Calculated properties

PBEsol on r²SCAN geometries run on TiSi (Pnma), dissolved Li, rich limits set by the pure elements or spontaneous vacancies, ignoring other compounds (remark: not checked against measurements) finished: activation energy for interstitial diffusion at equilibrium under Ti-rich conditions, referenced to the most stable site = 3.73 eV, activation energy for interstitial diffusion at equilibrium under Si-rich conditions, referenced to the most stable site = 3.90 eV
r²SCAN on HSE06 geometries run on wurtzite aluminum nitride (P6_3mc, No. 186), Ti substitutional on Al (Ti(Al)), charge 0, spin 1/2, about Cs symmetry, nucleus: Al with 4 N at 1.87 to 1.90 Å, 3.13 Å from the atom with the most spin, mean of 2 alike finished: N↑ − N↓ in the atom's Voronoi cell = 0.003 electrons
r²SCAN on HSE06 geometries run on ordered Hf0.5Zr0.5O2 (Pc, No. 7), Pt substitutional on Hf (Pt(Hf)), polar orthorhombic phase, Hf and Zr in alternate (001) planes, charge +1, spin 1/2, about C1 symmetry, nucleus: O with 1 Pt at 1.92 Å, 1 Zr at 2.38 Å and 1 Hf at 2.43 Å, with the most spin finished: ¹⁷O quadrupolar coupling constant CQ = 8.57 MHz, N↑ − N↓ in the atom's Voronoi cell = 0.494 electrons
RPBE//r²SCAN+rVV10 run on α-cristobalite SiO2(101) with 4.9 Q3 silanols (single Si-OH) per nm², reaction Ni(CO)4 → Ni(CO)3* + CO (neutral ligand's displacement), 1.63 nm² supercell (remark: not checked against measurements) finished: adsorption energy before reaction (negative if bound) = 0.26 eV, energy change on going from the separated reactants to the separated products = 1.15 eV, reaction energy for the lowest-energy site found, between separated reactants and separated products = 1.15 eV, reaction energy ΔE, separated reactants → adsorbed products (before desorption) = 1.37 eV, energy of desorption of the gaseous product = -0.22 eV
ωB97M-V/SMD//B3LYP-D4 run on aqueous cleavage of the Si-O bond of Si(OH)3-OAs(OH)2 (a cluster model of arsenic-doped oxide) by water (helped by NH3), 3 added explicit waters, c(etchant) = 1 mol/L, along the associative path (remark: this method missed its lab check) finished: gas-phase electronic contribution to ΔG‡ at 25 °C = -67.7 kJ mol⁻¹, continuum solvation term of the activation Gibbs energy ΔG‡ at 25 °C = 48.6 kJ mol⁻¹, ΔZPE‡ at 25 °C = 15.4 kJ mol⁻¹, ΔH‡_thermal (25 °C, excl. ZPE) = -9.2 kJ mol⁻¹, entropic barrier −TΔS‡ at 25 °C = 76.0 kJ mol⁻¹
r²SCAN ΔSCF on r²SCAN+rVV10 geometries run on F-terminated monoclinic HfO2(001) (7.6 bridging F/nm²), O atom (bonded to O and 2 Hf of the surface) of adsorbed atomic O, coverage 0.95 × 10¹⁴ cm⁻² (remark: its lab check passed, but had no case like this; one of several forms of this termination; the surface is metastable, as it has a lower form) finished: O 1s initial-state shift vs. the substrate line = 1.41 eV
rev-vdW-DF2 run on the reaction HCOOH* → HCO* + OH* on Ru(0001) precovered with 0.6 cymene per nm², 1.59 nm² cell, cymene: p-cymene (remark: not checked against measurements; an adsorbed state may be short-lived) finished: reaction energy with each species adsorbed separately = -0.46 eV
harmonic transition-state theory on optB88-vdW//rev-vdW-DF2 run on SiClOCH(CH3)2* dissociation into CH3CH(CH3)O* and SiCl* on the Si/Ti-terminated Ti5Si3(0001) surface (remark: the same calculation in rev-vdW-DF2 missed its lab check on barriers; the program warned about an electronic state; the barrier may be too low, as DFT didn't follow the whole path) finished: log₁₀ of the forward rate constant kf (s⁻¹) at 200 °C = 7.1, log₁₀ of the forward rate constant kf (s⁻¹) at 300 °C = 8.2, log₁₀ of the forward rate constant kf (s⁻¹) at 400 °C = 9.0, base-10 logarithm of the per-site reverse rate constant in s⁻¹ at 300 °C and unit coverages = 2.3
DD-RSH-CAM run on ordered Mg0.75Cd0.25Te (P-43m, No. 215), Sb substitutional on Cd (Sb(Cd)), ordered alloy finished: zero-phonon line (ZPL) for hole capture at q = 0 = 1.98 eV, relaxation energy E_rel (hole capture, initial charge 0) = 0.88 eV, mean phonon energy ħω for hole capture at q = 0 = 13 meV, lower-bound Huang-Rhys factor for capture of a hole by the defect with charge 0 = 65.0, classical barrier ΔEb for non-radiative hole capture in the 0 charge state = 0.35 eV, emission peak energy for radiative hole capture in charge state 0 = 1.10 eV
ωB97X-D3(BJ) run on reactant complex of the gas-phase reaction HfCpCl3 + Si(OH)(OSiH3)3 → Hf(OH)Cl3 + Si(OSiH3)3(cyclo[CHCHCHCHCH]), singlet; second reactant: a molecular model of a lone silanol; surface modeled: silica finished: Hf–C distance (bond broken in the reaction) = 2.46 angstrom, Hf–C Mayer BO (bond cleaved in the reaction) = 1.93, Si–O distance (bond broken in the reaction) = 1.68 angstrom, Si–O Mayer BO (bond cleaved in the reaction) = 1.00, r_Hf–O (bond formed during the reaction) = 2.30 angstrom, hafnium-oxygen bond order from Mayer analysis for the bond that the reaction forms = 0.37
r²SCAN-D4//ωB97X-D3(BJ) run on gas-phase ligand exchange between Co(CH2CHCH2)(CO)3 and AlI3 to form CoI(CO)3 and Al(CH2CHCH2)I2 (remark: not checked against measurements) finished: enthalpy of the singlet transition state for step 1 of 2 relative to the separated reactants at 298 K = 32.6 kJ mol⁻¹
binary-encounter-Bethe (BEB) theory on G0W0 levels//ωB97X-D3(BJ) run on gaseous RuO2I2, name: diiododioxoruthenium (remark: not checked against measurements) finished: maximum total ionisation cross section by electron impact = 18.0 Å², peak position of the electron-impact ionization cross section = 68 eV
collision-limit rate theory on ωB97M-V//ωB97X-D3(BJ) run on the gas-phase protolysis Zr(NH2)2Cl2 + NH3 → Zr(NH2)3Cl + HCl (remark: this method missed its lab check on rates; no saddle was found, and the real rate may be far lower) finished: log10 k∞ at 100 °C (upper limit, k∞ in cm³ molecule⁻¹ s⁻¹) = -22.7, log10 k∞ at 200 °C (upper limit, k∞ in cm³ molecule⁻¹ s⁻¹) = -19.9, log10 k∞ at 300 °C (upper limit, k∞ in cm³ molecule⁻¹ s⁻¹) = -18.0, log10 k∞ at 400 °C (upper limit, k∞ in cm³ molecule⁻¹ s⁻¹) = -16.6
r2SCAN meta-GGA run on amorphous GaZnO_x (Ga/Zn = 1/1), O atom (bonded to 1 Ga and 3 Zn; 3.77 Å from the defect) at interstitial H (charge -1; as a hydroxyl; nearest metals Ga at 2.4 Å, Zn at 2.5 Å, Zn at 2.5 Å, Ga at 2.8 Å and Ga at 3.0 Å) (remark: not checked against measurements; a learned potential made the glass; metals trap two of the electrons; without the cell's charged background, about 0.2 eV higher per unit of positive charge; with the core hole its sign may differ) finished: initial-state O 1s core-level binding energy shift relative to the O average in the defect-free film = 0.15 eV, O 1s binding energy shift in the initial-state approximation, relative to the same atom without the defect = -0.37 eV
DD-RSH-CAM run on ordered In0.5Al0.5P (P-4m2, No. 115), Pd substitutional on Al (Pd(Al)) (remark: less sure for a partly filled d or f shell) finished: trap level Et − Ev (+1/0) = 0.32 eV, donor ionization energy (+1/0) = 2.05 eV, acceptor ionization energy (0/-1) = 0.82 eV, trap depth Ec − Et (0/-1) = 1.55 eV, trap level Et − Ev (-1/-2) = 1.60 eV, trap depth Ec − Et (-1/-2) = 0.77 eV
rev-vdW-DF2 run on MoH2(EtCp)2 adsorbed on Mo(110) precovered with 9.1 O per nm², supercell area of 1.75 nm² (remark: this method missed its lab check on clean surfaces; an adsorbate's ring lies on the surface, and has nearly left its metal; it may split as it lands) finished: shift in adsorption energy vs. the clean surface (positive if weaker) = 1.22 eV
DFT-LDA run on Cr-doped wurtzite GaN with Cr on 8.33% of cation sites, stress-free, single Ga44Cr4N48 special quasirandom structure, lowest-barrier path found without constraints for polarization reversal in 48 formula units (remark: not checked against measurements) finished: activation barrier for ferroelectric switching = 113.0 meV per formula unit
r²SCAN+rVV10//rev-vdW-DF2 run on SiCl2F2 adsorbed on the Co/Si-terminated CoSi2(110) surface (remark: the same calculation in rev-vdW-DF2 missed its lab check) finished: binding energy to the surface (negative if bound) = -0.42 eV, formation energy w.r.t. HF(g) + SiH4(g) + HCl(g) + H2(g) = -4.84 eV
r²SCAN with HSE06 band edges run on ferroelectric lithium tantalate (R3c, No. 161), Mo in an interstitial position (Mo(i)), under the most favourable growth conditions for the dopant, Δμ_Mo = 0 eV relative to the elemental phase (remark: a lower state may be missing; not checked against measurements) finished: E_form at the VBM (q = +1) = -0.34 eV
r²SCAN+rVV10//rev-vdW-DF2 run on (CH3)3CNH2 adsorbed on Ir(111) precovered with 7.8 NH per nm², 1.03 nm² cell (remark: the same calculation in rev-vdW-DF2 missed its lab check on clean surfaces; the layer has a lower arrangement that the search missed) finished: binding energy to the surface (negative if bound) = -0.72 eV
r²SCAN on r²SCAN+rVV10 geometries run on amorphous InGaZnO4 with 6.9 OH groups/nm², F atom (in a molecule with no bond to the surface; bonded to H; accepting 2 H bonds from O, donating an H bond to O) of intact adsorbed HF, coverage 0.86 × 10¹⁴ cm⁻² (remark: one small patch, and a learned potential made the glass; the surface is metastable, as it has a lower form; at best metastable, as a reacted form is lower; a bond of the surface opens) finished: Bader charge on F in the ground state = -0.82 e, final-state Bader charge of F, including the core-hole charge = 0.00 e, ΔN_Bader of the adsorbate (core-hole state minus ground state, overestimates charge transfer) = 0.19
optB88-vdW//rev-vdW-DF2 run on reaction Si2Cl6* → 2 SiCl3* on Ni/Si-terminated NiSi(111) precovered with 1.9 (Cp) per nm², supercell area of 1.54 nm² (remark: the same calculation in rev-vdW-DF2 missed its lab check on clean surfaces' barriers; the barrier may be too low, as DFT didn't follow the whole path; DFT didn't follow the whole path) finished: transition-state level on the energy profile, with the gas-phase reactant as zero = -0.26 eV
LAK on r²SCAN geometries run on amorphous 1:3:6 indium-gallium-zinc oxide, O atom (bonded to 4 Zn at 1.92 to 2.10 Å), defect-free, melt-quenched sample 5 (remark: such values missed their lab check; a learned potential made the glass) finished: ¹⁷O quadrupole coupling constant (C_Q) = -1.55 MHz
HISS run on H interstitial near the HfO2–Ge(001) interface, 3.9 Å into the Ge from interface 1, the upper (001) face of Ge against HfO2, bonded to 1 Ge at charge +1, bonded to 1 Ge at charge -1, Fermi level at the VBM of Ge, against H2 molecules (remark: one site in one model; includes a wider rearrangement of the stack; not converged with the cell's size; its depth differs with its charge; not checked against measurements) finished: formation energy of the +1 charge state = -1.62 eV
RPBE//r²SCAN+rVV10 run on clean Ge(001)-(2×1) apart from the reaction site, reaction SiH2Cl* → SiHCl* + H* (decomposition of an adsorbed fragment; the group's H moves to a surface Ge atom that is three or more bonds from its site, and its Si atom bonds to a surface Ge atom that is two bonds from its site) at the two atoms of one dimer (Ge-SiH2Cl and Ge-Cl), 2.56 nm² supercell (remark: not checked against measurements; a state with two lone dangling bonds may have a lower, spin-polarized form; other bonds change too; the reference surface relaxed to a lower form) finished: ΔE_rxn = 0.64 eV
DFT (PBEsol) run on (In, F) co-substituted perovskite SrZrO3 (1 In on Zr sites and 1 F on O sites per 8 formula units), 0 K clamped monodomain response, lowest-energy atomic arrangement found, zero-stress geometry in P1, axes apc ≤ bpc ≤ cpc (remark: the same calculation in r2SCAN+rVV10 missed its lab check; the cell is polar, so this may be a frozen ferroelectric's response) finished: orientationally averaged static dielectric constant = 31.7, a-axis static dielectric constant = 29.4, static κ along the b axis = 29.8, c-axis static dielectric constant = 35.9
r²SCAN ΔSCF run on amorphous Ga-Zn oxide (Ga:Zn = 1:5), O atom (neighbours Zn at 1.97 Å (which has 4 O), Zn at 2.00 Å (3 O), Zn at 2.06 Å (4 O), Zn at 2.16 Å (4 O); 1.76 Å from the defect) at an O vacancy holding one H (charge -1; as H on metal; the missing O was bonded to 1 Ga and 3 Zn; nearest metals Ga at 1.7 Å, Zn at 1.8 Å, Zn at 2.3 Å, Zn at 2.6 Å and Zn at 3.1 Å) (remark: not checked against measurements; a learned potential made the glass; it may ionize in a larger cell; metals trap two of the electrons, and in HSE06 such forms are almost never as stable as charge +1; without the cell's charged background, about 0.2 eV higher per unit of positive charge) finished: O 1s chemical shift in binding energy, referenced to the average of all O sites in the defect-free film = -0.88 eV
optB88-vdW//rev-vdW-DF2 run on the reaction Si3H8* → SiH3SiH2* + SiH3* on Co/Si-terminated CoSi(100) precovered with 1.9 (EtCp) per nm², 1.56 nm² cell (remark: the same calculation in rev-vdW-DF2 missed its lab check on clean surfaces' barriers) finished: activation energy of the reverse reaction from the separately adsorbed products = 1.29 eV, transition-state level on the energy profile, with the gas-phase reactant as zero = -2.25 eV
RPBE run on tantalum carbide (TaC) (Fm-3m, No. 225), sheared along [11-2] on (111), cell otherwise free to relax (remark: past the first instability in r2SCAN) finished: Cauchy shear stress at 14% shear strain = 30.2 GPa, Cauchy shear stress at 17.5% shear strain = 35.6 GPa, Cauchy shear stress at 21% shear strain = 39.9 GPa, Cauchy shear stress at 24.5% shear strain = 42.4 GPa, Cauchy shear stress at 28% shear strain = 44.7 GPa, Cauchy shear stress at 31.5% shear strain = 46.8 GPa
LAK on r²SCAN geometries run on 3C-SiC (space group F-43m) with 1.56% of the Si atoms replaced by Be (7.6×10²⁰ cm⁻³), neutral dopants in a periodic supercell, lattice constants fixed at the undoped r2SCAN values, 3m site symmetry, without SOC (remark: not checked against measurements; another form is close in energy, and other methods may prefer it) finished: spectral weight of the unfolded band at the Fermi surface = 72 %, beryllium admixture in the band at the Fermi energy = 4.4 %, projected weight of the undoped band on the atom to be replaced, at the Fermi surface = 0.4 %
r2SCAN meta-GGA run on amorphous 2:1:1 indium-gallium-zinc oxide, H atom (neighbours Zn at 1.66 Å (which has 4 O), In at 1.98 Å (5 O); nearest O at 2.42 and 2.48 Å) at an O vacancy holding one H (charge -1; as H on metal; the missing O was bonded to 1 In, 1 Ga and 1 Zn; nearest metals Ga at 1.5 Å, In at 1.8 Å, Zn at 2.1 Å, In at 3.6 Å and In at 3.6 Å) (remark: such values missed their lab check, which had only other elements; a learned potential made the glass; it may ionize in a larger cell; metals trap two of the electrons, and in HSE06 such forms are almost never as stable as charge +1) finished: electric quadrupole coupling constant C_Q of the ²H nucleus = 0.044 MHz, electric field gradient asymmetry parameter = 0.49
HSE06 hybrid DFT run on diamond cubic silicon (Fd-3m, No. 227), Te-Pt pair (Te(Si)–Pt(Si)), charge +1, spin 1/2, about Cs symmetry, nucleus: Si with 3 Si at 2.32 to 2.36 Å and 1 Pt at 2.33 Å, 2.33 Å from the atom with the most spin (remark: the isotropic part lacks core polarization) finished: eigenvalue of A(²⁹Si) closest to zero = -67.8 MHz, ²⁹Si principal hyperfine coupling constant (intermediate in magnitude) = -68.9 MHz, ²⁹Si A-tensor eigenvalue of greatest magnitude = -140 MHz